Simulation summary

hcp Ru(10-11) roughened by 0.5 monolayer of its own atoms on random lattice sites, mean of 2 samples, cut with its top layer 0.34 Å above the next, 105 Å² surface cell
functional: LAK + Boltzmann transport
remark: the same calculation in r2SCAN missed its lab check
surface diffuseness 1 − p (0 = fully specular): 0.883
resistivity size-effect coefficient per surface, Δρ × t, thick-film limit, average over current directions: 7.94 μΩ cm nm
thickness-normalized surface resistivity contribution, Δρ·t per surface, thick film, [1-210] current direction: 7.95 μΩ cm nm
thickness-normalized surface resistivity contribution, Δρ·t per surface, thick film, [10-1-2] current direction: 7.93 μΩ cm nm

flat, adsorbate-free fcc Rh(111) surface, primitive surface cell
functional: LAK + Boltzmann transport
remark: the same calculation in r2SCAN missed its lab check
surface diffuseness 1 − p (0 = fully specular): 0.660
dρ/d(1/t) per surface in the thick-film limit: 3.42 μΩ cm nm
complement of the specularity parameter, 1 - p, before structural relaxation (0 for specular scattering): 0.659
Δρ·d per surface, thick-film limit, p = 0: 5.18 μΩ cm nm

Si-terminated MnP-type NiSi(001) with one adsorbed H atom per cell, cut with its top layer 0.59 Å above the next (Ni) layer, 103 Å² surface cell
functional: LAK + Boltzmann transport
remark: the same calculation in r2SCAN missed its lab check on pure metals; the bare face reconstructs in this cell
surface diffuseness 1 − p (0 = fully specular): 0.470
resistivity size-effect coefficient per surface, Δρ × t, thick-film limit, average over current directions: 8.43 μΩ cm nm
thickness-normalized surface resistivity contribution, Δρ·t per surface, thick film, [010] current direction: 10.04 μΩ cm nm
thickness-normalized surface resistivity contribution, Δρ·t per surface, thick film, [100] current direction: 6.79 μΩ cm nm
diffuse scattering cross section per defect: 5.2 Å²
surface-defect resistivity increase times thickness, referred to the clean surface, per 1 nm⁻² of defects: 0.93 μΩ cm nm

S-adsorbed fcc Ir(100), 1 S atom per simulation cell, 118 Å² surface cell
functional: LAK + Boltzmann transport
remark: the same calculation in r2SCAN missed its lab check
surface diffuseness 1 − p (0 = fully specular): 0.450
dρ/d(1/t) per surface in the thick-film limit: 3.38 μΩ cm nm
diffuse scattering cross section per defect: 21.7 Å²
surface-defect resistivity increase times thickness, referred to the clean surface, per 1 nm⁻² of defects: 1.63 μΩ cm nm

Al/Sc-terminated L12 Al3Sc(100) with a flat, clean surface, primitive surface cell
functional: r2SCAN + Boltzmann transport
remark: this method missed its lab check on pure metals
surface diffuseness 1 − p (0 = fully specular): 0.004
dρ/d(1/t) per surface in the thick-film limit: 0.10 μΩ cm nm
complement of the specularity parameter, 1 - p, before structural relaxation (0 for specular scattering): 0.006
Δρ·d per surface, thick-film limit, p = 0: 26.80 μΩ cm nm

Zr4Al3 (P6/mmm) (10-10) plane, Zr-terminated, no roughness or adsorbates, cut with its top layer 0.79 Å above the next (Al) layer, primitive surface cell
functional: LAK + Boltzmann transport
remark: the same calculation in r2SCAN missed its lab check on pure metals
surface diffuseness 1 − p (0 = fully specular): 0.246
resistivity size-effect coefficient per surface, Δρ × t, thick-film limit, average over current directions: 7.16 μΩ cm nm
thickness-normalized surface resistivity contribution, Δρ·t per surface, thick film, [0001] current direction: 1.05 μΩ cm nm
thickness-normalized surface resistivity contribution, Δρ·t per surface, thick film, [1-210] current direction: 13.28 μΩ cm nm
complement of the specularity parameter, 1 - p, before structural relaxation (0 for specular scattering): 0.192
Δρ·d per surface, thick-film limit, p = 0: 29.07 μΩ cm nm

MnP-type PdSi(010) with one H adatom per surface cell, 137 Å² surface cell
functional: PBEsol + Boltzmann transport
remark: the same calculation in r2SCAN missed its lab check on pure metals
surface diffuseness 1 − p (0 = fully specular): 0.624
resistivity size-effect coefficient per surface, Δρ × t, thick-film limit, average over current directions: 14.58 μΩ cm nm
thickness-normalized surface resistivity contribution, Δρ·t per surface, thick film, [100] current direction: 11.47 μΩ cm nm
thickness-normalized surface resistivity contribution, Δρ·t per surface, thick film, [001] current direction: 17.69 μΩ cm nm
diffuse scattering cross section per defect: 25.5 Å²
surface-defect resistivity increase times thickness, referred to the clean surface, per 1 nm⁻² of defects: 5.96 μΩ cm nm

Si-terminated fluorite CoSi2(111) under a thin melt-quenched SiC layer, layer of 44 atoms per nm², mean of 2 samples, cut with its top layer 0.77 Å above the next (Co) layer, 147 Å² surface cell
functional: PBEsol + Boltzmann transport
remark: the same calculation in r2SCAN missed its lab check on pure metals; a learned potential made the layer
surface diffuseness 1 − p (0 = fully specular): 0.843
dρ/d(1/t) per surface in the thick-film limit: 15.66 μΩ cm nm

Si-terminated fluorite-type CoSi2(111) with one C adatom per surface cell, cut with its top layer 0.77 Å above the next (Co) layer, 147 Å² surface cell
functional: LAK + Boltzmann transport
remark: the same calculation in r2SCAN missed its lab check on pure metals
surface diffuseness 1 − p (0 = fully specular): 0.525
dρ/d(1/t) per surface in the thick-film limit: 10.01 μΩ cm nm
diffuse scattering cross section per defect: 33.4 Å²
surface-defect resistivity increase times thickness, referred to the clean surface, per 1 nm⁻² of defects: 6.36 μΩ cm nm

clean, flat Si-terminated B20-RhSi(110) surface, cut with its top layer 0.61 Å above the next (Rh/Si) layer, primitive surface cell
functional: PBEsol + Boltzmann transport
remark: the same calculation in r2SCAN missed its lab check on pure metals; leaves out conduction by topological surface states
surface diffuseness 1 − p (0 = fully specular): 0.147
resistivity size-effect coefficient per surface, Δρ × t, thick-film limit, average over current directions: 20.70 μΩ cm nm
thickness-normalized surface resistivity contribution, Δρ·t per surface, thick film, [001] current direction: 19.76 μΩ cm nm
thickness-normalized surface resistivity contribution, Δρ·t per surface, thick film, [1-10] current direction: 21.64 μΩ cm nm
complement of the specularity parameter, 1 - p, before structural relaxation (0 for specular scattering): 0.140
Δρ·d per surface, thick-film limit, p = 0: 140.84 μΩ cm nm

CsCl-type IrAl(110) with 7.9 F atoms per nm², deposited at random and annealed, mean of 2 samples, 101 Å² surface cell
functional: LAK + Boltzmann transport
remark: the same calculation in r2SCAN missed its lab check on pure metals; a wider cell would probably scatter more
surface diffuseness 1 − p (0 = fully specular): 0.468
resistivity size-effect coefficient per surface, Δρ × t, thick-film limit, average over current directions: 22.82 μΩ cm nm
thickness-normalized surface resistivity contribution, Δρ·t per surface, thick film, [001] current direction: 14.86 μΩ cm nm
thickness-normalized surface resistivity contribution, Δρ·t per surface, thick film, [1-10] current direction: 31.04 μΩ cm nm

C54 TiSi2(001) with one adsorbed Si atom per cell, 157 Å² surface cell, with a the shortest axis and c the longest
functional: PBEsol + Boltzmann transport
remark: the same calculation in r2SCAN missed its lab check on pure metals; the bare face reconstructs in this cell
surface diffuseness 1 − p (0 = fully specular): 0.425
resistivity size-effect coefficient per surface, Δρ × t, thick-film limit, average over current directions: 7.01 μΩ cm nm
thickness-normalized surface resistivity contribution, Δρ·t per surface, thick film, [100] current direction: 7.23 μΩ cm nm
thickness-normalized surface resistivity contribution, Δρ·t per surface, thick film, [010] current direction: 6.79 μΩ cm nm
diffuse scattering cross section per defect: 28.1 Å²
surface-defect resistivity increase times thickness, referred to the clean surface, per 1 nm⁻² of defects: 4.64 μΩ cm nm

Si-adsorbed fcc Cu(110), 1 Si atom per simulation cell, 108 Å² surface cell
functional: PBEsol + Boltzmann transport
remark: the same calculation in r2SCAN missed its lab check
surface diffuseness 1 − p (0 = fully specular): 0.442
resistivity size-effect coefficient per surface, Δρ × t, thick-film limit, average over current directions: 5.80 μΩ cm nm
thickness-normalized surface resistivity contribution, Δρ·t per surface, thick film, [1-10] current direction: 5.01 μΩ cm nm
thickness-normalized surface resistivity contribution, Δρ·t per surface, thick film, [001] current direction: 6.58 μΩ cm nm
diffuse scattering cross section per defect: 35.9 Å²
surface-defect resistivity increase times thickness, referred to the clean surface, per 1 nm⁻² of defects: 4.70 μΩ cm nm

L12 Al3Lu(111) under a thin melt-quenched SiO2 layer, layer of 40 atoms per nm², mean of 2 samples, 120 Å² surface cell
functional: r2SCAN + Boltzmann transport
remark: this method missed its lab check on pure metals; a learned potential made the layer
surface diffuseness 1 − p (0 = fully specular): 0.820
dρ/d(1/t) per surface in the thick-film limit: 18.00 μΩ cm nm

I4/mmm Pt2Si(112) with one adsorbed N atom per cell, 137 Å² surface cell
functional: r2SCAN + Boltzmann transport
remark: this method missed its lab check on pure metals
surface diffuseness 1 − p (0 = fully specular): 0.853
resistivity size-effect coefficient per surface, Δρ × t, thick-film limit, average over current directions: 25.59 μΩ cm nm
thickness-normalized surface resistivity contribution, Δρ·t per surface, thick film, [11-1] current direction: 20.42 μΩ cm nm
thickness-normalized surface resistivity contribution, Δρ·t per surface, thick film, [1-10] current direction: 30.77 μΩ cm nm
diffuse scattering cross section per defect: 8.8 Å²
surface-defect resistivity increase times thickness, referred to the clean surface, per 1 nm⁻² of defects: 2.65 μΩ cm nm

MnP-type PtSi(001), Si termination, smooth bare surface, cut with its top layer 0.98 Å above the next (Si) layer, primitive surface cell
functional: LAK + Boltzmann transport
remark: the same calculation in r2SCAN missed its lab check on pure metals
surface diffuseness 1 − p (0 = fully specular): 0.199
resistivity size-effect coefficient per surface, Δρ × t, thick-film limit, average over current directions: 4.90 μΩ cm nm
thickness-normalized surface resistivity contribution, Δρ·t per surface, thick film, [010] current direction: 7.98 μΩ cm nm
thickness-normalized surface resistivity contribution, Δρ·t per surface, thick film, [100] current direction: 1.89 μΩ cm nm
complement of the specularity parameter, 1 - p, before structural relaxation (0 for specular scattering): 0.149
Δρ·d per surface, thick-film limit, p = 0: 24.66 μΩ cm nm

L10 TiAl(111) with one adsorbed Cl atom per cell, 111 Å² surface cell
functional: LAK + Boltzmann transport
remark: the same calculation in r2SCAN missed its lab check on pure metals
surface diffuseness 1 − p (0 = fully specular): 0.818
resistivity size-effect coefficient per surface, Δρ × t, thick-film limit, average over current directions: 14.91 μΩ cm nm
thickness-normalized surface resistivity contribution, Δρ·t per surface, thick film, [1-10] current direction: 11.60 μΩ cm nm
thickness-normalized surface resistivity contribution, Δρ·t per surface, thick film, [11-2] current direction: 18.22 μΩ cm nm
diffuse scattering cross section per defect: 1.2 Å²
surface-defect resistivity increase times thickness, referred to the clean surface, per 1 nm⁻² of defects: 0.22 μΩ cm nm

CsCl-type RuAl(110) with 15.9 O atoms per nm², deposited at random and annealed, mean of 2 samples, 101 Å² surface cell
functional: r2SCAN + Boltzmann transport
remark: this method missed its lab check on pure metals
surface diffuseness 1 − p (0 = fully specular): 0.668
resistivity size-effect coefficient per surface, Δρ × t, thick-film limit, average over current directions: 7.29 μΩ cm nm
thickness-normalized surface resistivity contribution, Δρ·t per surface, thick film, [001] current direction: 3.67 μΩ cm nm
thickness-normalized surface resistivity contribution, Δρ·t per surface, thick film, [1-10] current direction: 10.89 μΩ cm nm

NiAl(110) in the CsCl structure with 6.5 × 10^14 N atoms/cm², deposited at random and then annealed, mean of 2 samples, 93 Å² surface cell
functional: PBEsol + Boltzmann transport
remark: the same calculation in r2SCAN missed its lab check on pure metals; some of the deposited atoms didn't stay
surface diffuseness 1 − p (0 = fully specular): 0.881
resistivity size-effect coefficient per surface, Δρ × t, thick-film limit, average over current directions: 12.13 μΩ cm nm
thickness-normalized surface resistivity contribution, Δρ·t per surface, thick film, [001] current direction: 9.23 μΩ cm nm
thickness-normalized surface resistivity contribution, Δρ·t per surface, thick film, [1-10] current direction: 15.04 μΩ cm nm

bcc W(110) with one adsorbed W atom per cell, 114 Å² surface cell
functional: PBEsol+SOC + Boltzmann transport
remark: the same calculation in r2SCAN missed its lab check
surface diffuseness 1 − p (0 = fully specular): 0.402
resistivity size-effect coefficient per surface, Δρ × t, thick-film limit, average over current directions: 6.34 μΩ cm nm
thickness-normalized surface resistivity contribution, Δρ·t per surface, thick film, [001] current direction: 7.38 μΩ cm nm
thickness-normalized surface resistivity contribution, Δρ·t per surface, thick film, [1-10] current direction: 5.30 μΩ cm nm
diffuse scattering cross section per defect: 38.1 Å²
surface-defect resistivity increase times thickness, referred to the clean surface, per 1 nm⁻² of defects: 6.00 μΩ cm nm

bcc Mo(211) roughened by a half-monolayer strip of its own atoms between two straight steps, steps about 13.4 Å apart, 73 Å² surface cell
functional: r2SCAN + Boltzmann transport
remark: this method missed its lab check
surface diffuseness 1 − p (0 = fully specular): 0.560
resistivity size-effect coefficient per surface, Δρ × t, thick-film limit, average over current directions: 6.42 μΩ cm nm
thickness times the resistivity added by one surface of a thick film, for [1-1-1] current running along the steps: 4.41 μΩ cm nm
per-surface coefficient of the 1/thickness term in thick-film resistivity along [01-1], across the steps: 8.41 μΩ cm nm

AuAl (P21/m) (001) plane, Al-terminated, no roughness or adsorbates, cut with its top layer 1.02 Å above the next (Au) layer, primitive surface cell, cell with β = 92°
functional: LAK + Boltzmann transport
remark: the same calculation in r2SCAN missed its lab check on pure metals
surface diffuseness 1 − p (0 = fully specular): 0.764
resistivity size-effect coefficient per surface, Δρ × t, thick-film limit, average over current directions: 21.58 μΩ cm nm
thickness-normalized surface resistivity contribution, Δρ·t per surface, thick film, [010] current direction: 15.16 μΩ cm nm
thickness-normalized surface resistivity contribution, Δρ·t per surface, thick film, [100] current direction: 28.05 μΩ cm nm
complement of the specularity parameter, 1 - p, before structural relaxation (0 for specular scattering): 0.757
Δρ·d per surface, thick-film limit, p = 0: 28.25 μΩ cm nm

Al-terminated D022 Al3V(001) with a flat, clean surface, primitive surface cell
functional: LAK + Boltzmann transport
remark: the same calculation in r2SCAN missed its lab check on pure metals
surface diffuseness 1 − p (0 = fully specular): 0.008
dρ/d(1/t) per surface in the thick-film limit: 1.78 μΩ cm nm
complement of the specularity parameter, 1 - p, before structural relaxation (0 for specular scattering): 0.009
Δρ·d per surface, thick-film limit, p = 0: 235.86 μΩ cm nm

Y-terminated D019 Al3Y(10-10) with a flat, clean surface, cut with its top layer 0.24 Å above the next (Al) layer, primitive surface cell
functional: r2SCAN + Boltzmann transport
remark: this method missed its lab check on pure metals
surface diffuseness 1 − p (0 = fully specular): 0.177
resistivity size-effect coefficient per surface, Δρ × t, thick-film limit, average over current directions: 5.03 μΩ cm nm
thickness-normalized surface resistivity contribution, Δρ·t per surface, thick film, [0001] current direction: 1.74 μΩ cm nm
thickness-normalized surface resistivity contribution, Δρ·t per surface, thick film, [1-210] current direction: 8.33 μΩ cm nm
complement of the specularity parameter, 1 - p, before structural relaxation (0 for specular scattering): 0.187
Δρ·d per surface, thick-film limit, p = 0: 28.51 μΩ cm nm